Computed values

TiFe<sub>14</sub>Si (titanium iron silicide) in Cmmm, #65, (111) facet
functional: DFT-r2SCAN
surface energy: 2.43 J/m2

Sc<sub>4</sub>GaS<sub>2</sub> (scandium gallium sulfide) in Cmcm, #63
functional: r²SCAN with the coupling to phonons
r2SCAN electronic specific heat coefficient γ, including any spin-orbit correction: 15.63 mJ/(mol K²)

MnCoGe in P63mc, temperature: 600
functional: Boltzmann equation in PET-OMat, on a structure that the potential relaxed and DFT didn't
remark: without scattering by electrons or spins; metallic, and in good metals electrons carry most of the heat; the lattice part leaves out scattering by electrons, so may be too high
κ<sub>ph</sub>,b (600 K, MLIP + BTE): 2.74 W/mK
lattice thermal conductivity along [001] at 600 K obtained by solving the BTE with MLIP force constants: 2.35 W/mK

Mn<sub>2</sub>Co<sub>3</sub>Si (manganese cobalt silicide) in P-3m1, #164
functional: DFT-r2SCAN
E<sub>form</sub>: -0.37 eV per atom

(102)-oriented BeCu<sub>2</sub>SiTe<sub>4</sub> surface in I-42m, #121
functional: r²SCAN+rVV10
ionisation energy: 5.06 eV

MgSiAsP in I2<sub>1</sub>2<sub>1</sub>2<sub>1</sub>, #24
functional: r²SCAN+rVV10
atomic volume: 21.9 A^3/atom

chalcopyrite magnesium silicon arsenide
functional: DFT-r2SCAN
lattice thermal conductivity along the a axis at 300 K from the Boltzmann transport equation with r2SCAN: 21.06 W/mK
phonon thermal conductivity along b at 300 K from r²SCAN Boltzmann transport calculations: 21.06 W/mK
c-axis phonon thermal conductivity κ<sub>ph</sub> at T = 300 K (Boltzmann transport equation, r²SCAN meta-GGA): 21.37 W/mK
r2SCAN BTE mean free path Λ<sub>50</sub> at 50% thermal conductivity accumulation at 300 K: 233.7 nm
isotope-pure κ<sub>ph</sub> at T = 300 K, averaged over directions (BTE, r2SCAN): 21.40 W/mK
relative weight of four-phonon processes in the scattering of heat-conducting phonons at 300 K (r2SCAN Boltzmann transport): 10.0 %

La<sub>5</sub>Si<sub>3</sub> (lanthanum silicide) in I4/mcm, #140
functional: DFT-r2SCAN
E<sub>form</sub>: -0.68 eV per atom

Ti-Fe-Ni compound TiFe<sub>4</sub>Ni<sub>15</sub> in P4/mmm, #123
functional: DFT-r2SCAN
rigidity modulus: 106 GPa
E-modulus: 273 GPa

Ga<sub>4</sub>GeSb<sub>2</sub>Se in I-42m, #121, temperature: 600, bands: hse06, doping: 19
functional: Boltzmann transport at a constant relaxation time (r²SCAN's bands fitted to HSE06's, with spin-orbit coupling)
S (p = 10¹⁹ cm⁻³, T = 600 K, constant τ): 332 uV/K
hole inertial (conductivity) effective mass at 600 K for p = 10¹⁹ cm⁻³: 0.44 m0
hole Fermi-surface complexity factor (carrier density 10¹⁹ cm⁻³, T = 600 K): 1.8
(S²σ)_max for hole doping (CRTA, τ = 10 fs, T = 600 K): 20.4 μW/(cm K²)
best-axis power factor S²σ at optimal hole doping at 600 K for a relaxation time of 10 fs: 21.5 μW/(cm K²)
best-to-worst-axis S²σ ratio at 600 K, at the hole concentration that maximizes the best-axis S²σ: 1.2

ordered Hf<sub>0.5</sub>Zr<sub>0.5</sub>CuGa in P-6m2, #187
functional: DFT-r2SCAN
crystal density: 9.11 g/cc
decomposition energy ΔE<sub>d</sub> (compound minus competing phases): -2 meV per atom
cohesive energy per atom: 4.74 eV per atom
D(E<sub>F</sub>): 0.23 per eV per atom

Cr<sub>5</sub>SiB<sub>2</sub> in I4/mcm, #140
functional: DFT-r2SCAN
B<sub>0</sub>: 165 GPa

(001)-oriented GdFeO3-type lanthanum titanium trioxide surface
functional: r²SCAN+rVV10
surface energy: 1.42 J/m2

Rb<sub>2</sub>Te<sub>3</sub> (rubidium telluride) in Pnma, #62, temperature: 600, bands: hse06, carriers: electrons, doping: 19
functional: phonons at Γ and the response to a field (r²SCAN)
ε<sub>s</sub> (AMSET input): 11.1
effective polar optical phonon energy: 11 meV

Zr2FeCo3 in R-3m
functional: DFT-r2SCAN
atomic volume: 14.3 A^3/atom

Cu<sub>2</sub>ZnIn<sub>2</sub>S<sub>5</sub> (copper zinc indium sulfide) in Cm, #8, (100) facet
functional: r²SCAN+rVV10
remark: may be polar
surface energy: 0.84 J/m2

MgO in F-43m
functional: DFT-HSE06
electronic dielectric constant: 2.76
min ω<sub>opt</sub>(Γ): 504 cm^-1
wavenumber of the highest vibrational mode at the Brillouin zone center with TO–LO splitting: 719 cm^-1
measured: MgO (Fm-3m): electronic permittivity = 3 (from n squared)

Gd<sub>3</sub>AlO (gadolinium aluminum oxide) in Pm-3m, #221
functional: r²SCAN+rVV10
total magnetic moment per atom: 0.00 μB/atom

Sr<sub>4</sub>Pd<sub>5</sub>ZnP<sub>6</sub> (strontium palladium zinc phosphide) in C2/m, #12
functional: DFT-r2SCAN
crystal density: 6.11 g/cc
decomposition energy ΔE<sub>d</sub> (compound minus competing phases): 44 meV per atom
cohesive energy per atom: 4.04 eV per atom
D(E<sub>F</sub>): 0.28 per eV per atom

Al<sub>4</sub>SiO<sub>7</sub> in Pmn2<sub>1</sub>, #31
functional: DFT-r2SCAN
atomic volume: 13.1 A^3/atom

(211)-oriented A15 GaNb<sub>3</sub> surface in Pm-3n, #223
functional: DFT-r2SCAN
work function φ: 3.89 eV

MgZr2O5 in Cmcm
functional: DFT-r2SCAN
crystal density: 4.42 g/cc
decomposition energy ΔE<sub>d</sub> (compound minus competing phases): 56 meV per atom
cohesive energy per atom: 6.90 eV per atom

La-Hf-Pd compound LaHfPd<sub>6</sub> in P4/mmm, #123
functional: the Boltzmann equation for a metal (on r²SCAN's electron-phonon coupling, with PBEsol's spin-orbit correction)
electron MFP at 300 K (r²SCAN, incl. SOC correction if any): 31.8 nm
intrinsic (phonon-limited) resistivity ρ at 300 K: 9.27 μΩ cm
300 K resistivity of 8-nm-wide square nanowires from r2SCAN, corrected for spin-orbit interaction where applicable: 17.8 μΩ cm
Drude momentum relaxation time of electrons at 300 K in r2SCAN, with any spin-orbit coupling correction included: 40.4 fs
r2SCAN electrical resistivity anisotropy ratio (max/min, including any SOC correction): 1.23
phonon-limited resistivity at 300 K along the most conductive direction (r2SCAN, with any spin-orbit correction): 8.69 μΩ cm

La<sub>4</sub>O (lanthanum oxide) in Pm-3m, #221
functional: r²SCAN+rVV10
crystal density: 6.88 g/cc
decomposition energy ΔE<sub>d</sub> (compound minus competing phases): 18 meV per atom
cohesive energy per atom: 5.19 eV per atom
D(E<sub>F</sub>): 1.07 per eV per atom